Simulation summary

Compound & Case & Theory & Smallest bond length d(Mo–N) [Å] & Maximum Mo–N bond length [Å] & Vertical offset Δz from the highest non-H atom of the pre-adsorption surface [Å] \\
\hline
low-cristobalite SiO$_{2}$ (101) facet terminated by single silanols at 4.9/nm² & Mo atom (in a molecule with no bond to the surface; bonded to 4 N) of intact adsorbed Mo(NMe2)4, θ = 0.61 nm⁻² & r2SCAN+rVV10 & 1.92 & 1.99 & 3.2 \\